Calculated properties

## reaction Al(CH3)(Cp)* → Al(Cp)* + CH3* on Al-terminated NiAl(100)
harmonic transition-state theory on optB88-vdW//rev-vdW-DF2 results
remark: the same calculation in rev-vdW-DF2 missed its lab check on barriers; an adsorbate's ring lies on the surface, and has nearly left its metal; the saddle is mainly another motion than the bond's breaking
log10 of the rate constant of the forward reaction in s⁻¹ at 200 °C: 5.3
log10 of the rate constant of the forward reaction in s⁻¹ at 300 °C: 6.5
log10 of the rate constant of the forward reaction in s⁻¹ at 400 °C: 7.3
log10 of the backward rate constant in site⁻¹ s⁻¹ at 300 °C and unit coverages: 3.5

## (110) surface of copper, initially bare, with 5.6 nitrogen atoms added per square nanometer, recoil ejection of N from the surface, kick along the outward normal to the N atom, which has 4 N-Cu bonds to the surface and is outermost, 0.72 nm² cell at 0 K, one trajectory after a recoil of 5.747 eV
r2SCAN molecular dynamics results
m(N) within the atomic spheres at t = 6.21 fs: 0.00 μB
m(N) within the atomic spheres at t = 13.36 fs: 0.72 μB
m(N) within the atomic spheres at t = 21 fs: 1.15 μB
m(N) within the atomic spheres at t = 34.05 fs: 1.64 μB
m(N) within the atomic spheres at t = 50.71 fs: 1.78 μB
m(N) within the atomic spheres at t = 73.17 fs: 1.86 μB

## NH-terminated TiN(111), with NH occupying all the next-layer N sites, band of the antisymmetric Ti-N stretch of NH bonded to three Ti (mixed with the antisymmetric Ti-N stretch of N bonded to Mo and three Ti; 13 modes per cell) at the reacting site after the step N-H* + MoO2Cl2 → N-MoO2Cl* + HCl, 0.9 nm² cell
PBEsol results
remark: not checked against measurements; an idealized termination; the product may have lower forms; less sure, as it couples to atoms that were held
IR intensity per cell with the field normal to the surface: 1.3 km/mol

## 4H-SiC (space group P63mc), vanadium (V, which isn't a vacancy) on Si's site next to a vacancy of Si, 4H polytype, charge -2, spin 1/2, on the hexagonal site of Si and the quasi-cubic site of Si, about C1 symmetry, nucleus: Si with 4 C at 1.83 to 1.91 Å, 1.83 Å from the atom with the most spin, the higher in isotropic coupling's size of 2 such
PBEsol on HSE06 geometries results
remark: the ground state is unsure; the isotropic part lacks core polarization
A_iso(²⁹Si): 19.6 MHz
anisotropic part b of the silicon-29 hyperfine interaction (where A∥ = a + 2b): 0.57 MHz

## AlN, defect pair of a Zn-for-Al substitution and a Ca-for-Al substitution, charge 0, spin 1, about C1 symmetry, nucleus: Ca with 5 N at 2.17 to 2.82 Å, part of the defect, 2.23 Å from the atom with the most spin
DD-PBE0 on HSE06 geometries results
⁴³Ca quadrupolar coupling constant CQ: -3.43 MHz
∫(ρ↑ − ρ↓) dV over the atom's Voronoi cell: 0.085 electrons

## reaction Si2Cl6* → 2 SiCl3* on Si-terminated PtSi(011) (axes b < a < c) precovered with 3.8 CH2CHCH2 per nm², 1.58 nm² cell
RPBE//rev-vdW-DF2 results
remark: the barrier may be too low, as DFT didn't follow the whole path; DFT didn't follow the whole path; the reactant is unbound in this method, so this means little
Ea from the adsorbed reactant: 1.69 eV

## monoclinic ZrO2 (space group P21/c), Ta on Zr's site next to Y on Zr's site, charge -1, spin 1/2, about C1 symmetry, nucleus: Zr with 7 O at 2.01 to 2.31 Å, 3.93 Å from the atom with the most spin
r2SCAN on HSE06 geometries results
∫(ρ↑ − ρ↓) dV over the atom's Voronoi cell: 0.035 electrons

## decomposition of surface-bound CH3CH2CH2 to surface-bound CH3CHCH2 and hydrogen adatom on Rh(100)
harmonic transition-state theory on RPBE//rev-vdW-DF2 results
log10 of the rate constant of the forward reaction in s⁻¹ at 200 °C: 9.1
log10 of the rate constant of the forward reaction in s⁻¹ at 300 °C: 9.7
log10 of the rate constant of the forward reaction in s⁻¹ at 400 °C: 10.2
log10 of the backward rate constant in site⁻¹ s⁻¹ at 300 °C and unit coverages: 6.7

## α-PdCl2 (110), reaction Pd* + 2 Cl* + N2H4(g) → Pd vacancy + PdCl2(N2H4)(g) at a top Pd atom (originally bonded to 4 Cl), 1.55 nm² cell
RPBE//r2SCAN+rVV10 results
remark: not checked against measurements
energy of the overall reaction per atom removed: 0.81 eV

## a-Ga-Zn-O (cation ratio Ga:Zn = 5:1), O atom (bonded to 2 Ga; to 3 Ga without the defect; 2.68 Å from the defect) at an O vacancy holding one H (charge +1; as H on metal; the missing O was bonded to 3 Ga; nearest metals Ga at 1.8 Å, Ga at 2.3 Å, Ga at 3.1 Å, Zn at 3.1 Å and Ga at 3.5 Å)
r2SCAN results
remark: such values missed their lab check; a learned potential made the glass
¹⁷O quadrupolar coupling constant C_Q: 5.95 MHz
asymmetry parameter of the nuclear quadrupole interaction: 0.61

## m-HfO2, defect pair of an Y-for-Hf substitution and a F-for-O substitution, charge -1, spin 1/2, on the O site with 3 Hf at a mean 2.08 Å, about C1 symmetry, nucleus: Hf with 7 O at 2.05 to 2.24 Å, 3.37 Å from the atom with the most spin
HSE06 results
∫(ρ↑ − ρ↓) dV over the atom's Voronoi cell: 0.029 electrons
atomic s spin population ρs (PAW sphere): 0.001 electrons
atomic d spin population ρd (PAW sphere): 0.028 electrons

## wurtzite ZnO with Na on 16.7% of the cation sites and In on 16.7% of the cation sites, stress-free, one quasi-random Zn32Na8In8O48 cell, uniform polarization reversal through the layered hexagonal structure
r2SCAN+rVV10 results
remark: this method missed its lab check; real films switch at far lower fields
intrinsic coercive field from max. dE/dP along the path, forward switching: 5.5 MV/cm
backward intrinsic coercive field (maximum-slope estimate from the switching path): 5.4 MV/cm